Computed values

Within HSE06 on r2SCAN geometries, an O atom (bonded to 1 In and 3 Zn; 2.92 Å from the defect) at an O vacancy holding one H (charge +1; as H on metal; the missing O was bonded to 1 In, 1 Ga and 2 Zn; nearest metals Ga at 1.8 Å, Zn at 2.0 Å, Zn at 2.4 Å, In at 2.6 Å and Zn at 3.5 Å) in amorphous phase of In-Ga-Zn-O with 2:1:3 cation stoichiometry (remark: such values missed their lab check; a learned potential made the glass) is found to have a quadrupole coupling C_Q of ¹⁷O of -1.87 MHz. AlMe2Cl adsorbed on InP(100)-(2×2), ending in P dimers with one H each (coverage 0.72 per nm², intact) was studied in r2SCAN+rVV10 (remark: at best metastable, as a reacted form is lower in r2SCAN+rVV10), where its shortest bond from adsorbate Al to surface P equals 2.47 Å, its largest change in Al-Cl bond length on adsorption equals 0.128 Å and its largest change in Al-C bond length on adsorption equals 0.024 Å. Within PBE0-D3(BJ)//ωB97X-D3(BJ), the gas-phase abstraction Al(CH3CH(CH3)O)(CH3)2 + CH3 → Al(CH3C(CH3)O)(CH3)2 + CH4 is found to have a reaction enthalpy at 298 K of -59.4 kJ/mol. The band of the skeletal bend at Mo bonded to five C and O (mixed with the skeletal bend at O bonded to C and Hf; the highest in wavenumber of 3 such; one mode per cell) at the reacting site after the step Mo(CO)6 → Mo(CO)5* + CO on hydroxyl-terminated monoclinic HfO$_{2}$($\bar{1}$11) with 2.3 terminal and 2.3 bridged OH per nm² (1.3 nm² cell) was studied in r2SCAN+rVV10 (remark: such values missed their lab check in r2SCAN+rVV10; the product may have lower forms), where its harmonic wavenumber equals 655 cm-1 and its harmonic wavenumber with D in place of H equals 656 cm-1. the reaction HI* → H* + I* on Al/Ni-terminated NiAl(110) precovered with 4.3 I per nm² (0.94 nm² cell) was studied in rev-vdW-DF2 (remark: this method missed its lab check on clean surfaces' barriers; the top lies below the separated reactants or products), where its activation barrier from the adsorbed reactant equals -0.05 eV and its reverse activation barrier from the separately adsorbed products equals 1.04 eV. Within DFT-r2SCAN, the coherent twin boundary on (111) in AlAs in F$\bar{4}$3m (a rotation twin, under 2% tensile biaxial strain in the plane, repeated every 36 Å) (remark: not checked against measurements; a shift away from the gap comes only from the repetition) is found to have a theoretical band gap narrowing of -0.043 eV, a valence band edge relative to the perfect crystal's of -0.001 eV and a conduction band edge relative to the perfect crystal's of 0.041 eV. A Hf atom (bonded to 6 O at 2.00 to 2.23 Å; 3.0 Å into the monoclinic HfO2(010) from the electrode's outer plane) in a stack of monoclinic HfO2(010) between Pt(111) electrodes was studied in PBEsol ΔSCF on r2SCAN geometries (remark: atoms' shifts narrowly missed their lab check; one small model of the interface; the oxide's binding energies are probably too high), where its difference of the Hf 4f binding energy from that of gaseous HfF4 (the solid's counted from the Fermi level, and the gas's from the vacuum level) equals -9.15 eV. Within DFT-HSE06, interstitial H near the interface of Si$_{3}$N$_{4}$ with GaN of either polarity (5.4 Å into the GaN from interface 2, the N face, (000-1), of GaN against Si3N4, bonded to 1 Ga + 1 N at charge +1, bonded to 3 Ga at charge -1) (remark: one site in one model; one charge is only metastable; the H stays a proton, with its electrons on the stack's own atoms; this method missed its lab check) is found to have a vertical level above valence band of GaN (charge 0 to +1) of 2.59 eV, a relaxation energy after the vertical transition (charge 0 to +1) of 0.99 eV and a mass-weighted displacement ΔQ between the charge states (+1/0) of 3.1 amu^½ Å. A C atom (bonded to 2 H, O and C) of intact adsorbed EtOH on bare Co(0001) (coverage 1.19 per nm²) was studied in r2SCAN on r2SCAN+rVV10 geometries, where its Bader charge of C (ground state) equals 0.48 e, its Bader charge of C (with the core hole, counting its charge) equals -0.63 e and its adsorbate's gain of Bader electrons with the core hole (which overstates the charge transfer) equals 0.39. Within DFT-r2SCAN, interstitial C next to interstitial H in 4H-SiC in P63mc (4H polytype, charge 0, Cs symmetry, atom: the defect's C, with 1 H, 1 C and 2 Si as neighbours) is found to have an on-site force constant (stiffest axis, with all other atoms held) of 50.3 eV/Å², an on-site force constant (middle axis, with all other atoms held) of 37.1 eV/Å² and an on-site force constant (softest axis, with all other atoms held) of 35.6 eV/Å². Within RPBE//rev-vdW-DF2, Ta(N(CH3)2)4N adsorbed on N-terminated ε-TaN(10-11) (remark: the same calculation in rev-vdW-DF2 missed its lab check; some starts fell apart, so it may be short-lived) is found to have a formation energy (against Ta(s), CH4(g), NH3(g) and H2(g)) of 7.43 eV. Within RPBE//rev-vdW-DF2, SiFI$_{2}$(ads) → SiFI(ads) + I(ads) on Si-terminated C54-phase TiSi$_{2}$(111) (remark: not checked against measurements) is found to have a reaction energy (each species adsorbed separately) of -0.10 eV.